Calculated properties

SnGe₃S₄ [No. 6], n-type carriers by HSE06 + spin-orbit coupling => S (600 K, doping 1e+18 cm⁻³) -606 uV/K, S (600 K, doping 1e+19 cm⁻³) -409 uV/K, S (600 K, doping 1e+20 cm⁻³) -218 uV/K, S (600 K, doping 1e+21 cm⁻³) -80 uV/K
IrPS [No. 198] by r2SCAN meta-GGA => powder SHG coefficient 1.53 pm/V, max. d_SHG (all polarizations parallel) 2.09 pm/V, refraction index 3.608, Miller's rule coefficient Δ 0.001 pm/V
Pd(O₂)F₂ [No. 2] by r2SCAN+rVV10 (remark: without LO-TO splitting) => top zone-centre optical mode 1190 cm-1
epsilon-vanadyl phosphate [No. 9] by r2SCAN meta-GGA => electron polaron coupling constant α 3.15, electron polaron stabilization energy 299 meV, effective mass of the electron polaron 5.1 m0, average LO phonon energy 91 meV